Calculated properties

- Ti₂Cu₃Al (space group Cmmm, no. 65): EAM (force field) (remark: doubtful: it relaxed to a cell whose proportions differ from the given one's by over 8%; without LO-TO splitting) top optical phonon 282 cm⁻¹
- monoclinic wolframite-type copper(II) tungstate (space group P2/c, no. 13), (001)-oriented surface, 5.0-Å-thick slab: r2SCAN (remark: not the ground state) electron affinity 6.54 eV
- Al₃Ga₂NP₄ (space group P1, no. 1): HSE06 calculated band gap 2.28 eV
- MoIr (space group P4/mmm, no. 123), (110)-oriented surface, 5.8-Å-thick slab: r2SCAN work function 4.67 eV
- ScNi₂Ge₃ (space group I4/mmm, no. 139), (001)-oriented surface, 11.9-Å-thick slab: LDA (remark: doubtful: it includes the strain energy of another functional's geometry) surface energy 1.56 J/m²
- Sc₄TiAs₅ (space group I4/m, no. 87), (110)-oriented surface, 11.9-Å-thick slab: PBEsol density of states within about 0.2 eV of the Fermi level 0.294 states/eV per atom
- Fe2Ni5 (space group C2/c), (100) surface, 10.9 Å film: MACE-MPA-0 (machine-learned potential) surface energy 2.55 J/m²
- ordered GeS₀.₅Te₀.₅ (space group R3m, no. 160), (112̄0)-oriented surface, 6.0-Å-thick slab: HSE06 ionization potential 4.93 eV